{"compound": "InGaNSb", "space_group": "R3m", "system": "+1.6% biaxial strain in the (10-10) plane", "method": "GGA-PBE", "density of electronic states g(E) within roughly 0.2 eV on either side of the Fermi level [states/eV per atom]": 0.256, "mean in-plane normal stress in the tension-positive convention [GPa]": 1.306}
{"compound": "fcc Ti", "method": "LAK", "density of electronic states g(E) within roughly 0.2 eV on either side of the Fermi level [states/eV per atom]": 1.495, "mean Fermi speed [10⁵ m/s]": 3.314, "shear modulus (VRH average) [GPa]": 43.22, "VRH-averaged elastic modulus E [GPa]": 114.4, "elastic tensor component C11 [GPa]": 133.8, "elastic tensor component C12 [GPa]": 95.09, "observed": "Ti (P63/mmc): Young's modulus = 110 GPa (approximate); Ti (α (hcp), P63/mmc): shear modulus = 45.6 GPa (293 K)"}
{"compound": "trigonal RePdAs", "space_group": "P31m, trigonal", "method": "LAK", "density of electronic states g(E) within roughly 0.2 eV on either side of the Fermi level [states/eV per atom]": 0.779}
{"compound": "MgCuPI", "space_group": "Pmm2", "method": "GGA-PBE", "density of electronic states g(E) within roughly 0.2 eV on either side of the Fermi level [states/eV per atom]": 0.494, "mean Fermi speed [10⁵ m/s]": 3.217}
{"compound": "rhombohedral ZrVN2", "space_group": "R-3m, rhombohedral", "method": "r²SCAN", "density of electronic states g(E) within roughly 0.2 eV on either side of the Fermi level [states/eV per atom]": 0.490, "mean Fermi speed [10⁵ m/s]": 4.241}
{"compound": "hexagonal CoCuAl6", "space_group": "P-6m2, hexagonal", "method": "GGA-PBE", "density of electronic states g(E) within roughly 0.2 eV on either side of the Fermi level [states/eV per atom]": 0.373}
{"compound": "tetragonal IrPtNiAl3", "space_group": "P4mm, tetragonal", "method": "MS2", "remark": "doubtful: the average over energy may be far from the value at the Fermi level itself, and can even change the other way", "density of electronic states g(E) within roughly 0.2 eV on either side of the Fermi level [states/eV per atom]": 0.311}
{"compound": "cubic ScSn3Si4", "space_group": "Pm-3m, cubic", "system": "biaxial ε∥ = +1.5%, (001) plane", "method": "r2SCAN+rVV10", "density of electronic states g(E) within roughly 0.2 eV on either side of the Fermi level [states/eV per atom]": 0.588}
{"compound": "tetragonal Hf2Ni", "space_group": "I4/mcm, tetragonal", "method": "r2SCAN+rVV10", "density of electronic states g(E) within roughly 0.2 eV on either side of the Fermi level [states/eV per atom]": 0.831}
{"compound": "hexagonal ScHf3", "space_group": "P63/mmc, hexagonal", "system": "uniaxial strain ∥ [0001]: -0.8%", "method": "GGA-PBE", "density of electronic states g(E) within roughly 0.2 eV on either side of the Fermi level [states/eV per atom]": 0.726, "ΔE vs. the undeformed cell [meV/atom]": 0.707, "tension-positive uniaxial stress [GPa]": -1.269}
{"compound": "Ti2IrPdSi4", "space_group": "Pm", "system": "+3% biaxial strain in the (001) plane", "method": "GGA-PBE", "density of electronic states g(E) within roughly 0.2 eV on either side of the Fermi level [states/eV per atom]": 0.582, "ΔE vs. the undeformed cell [meV/atom]": 9.170, "mean in-plane normal stress in the tension-positive convention [GPa]": 2.898}
{"compound": "monoclinic FeNiP2Cl2", "space_group": "Pm, monoclinic", "system": "at a pressure of 6 GPa", "method": "r²SCAN", "density of electronic states g(E) within roughly 0.2 eV on either side of the Fermi level [states/eV per atom]": 0.488}
{"compound": "cubic Cu2AgAl", "space_group": "Fm-3m, cubic", "method": "GGA-PBE", "density of electronic states g(E) within roughly 0.2 eV on either side of the Fermi level [states/eV per atom]": 0.272, "mean Fermi speed [10⁵ m/s]": 12.34}
{"compound": "rhombohedral BiP3", "space_group": "R-3m, rhombohedral", "system": "at a pressure of 2 GPa", "method": "revTPSS", "density of electronic states g(E) within roughly 0.2 eV on either side of the Fermi level [states/eV per atom]": 0.285}
{"compound": "orthorhombic HfRuTiN3", "space_group": "Imm2, orthorhombic", "method": "revPBE", "density of electronic states g(E) within roughly 0.2 eV on either side of the Fermi level [states/eV per atom]": 0.377}
{"compound": "orthorhombic Pb2GeSi5", "space_group": "Cmm2, orthorhombic", "system": "uniaxial strain ∥ [001]: -0.8%", "method": "GGA-PBEsol", "remark": "doubtful", "density of electronic states g(E) within roughly 0.2 eV on either side of the Fermi level [states/eV per atom]": 0.063}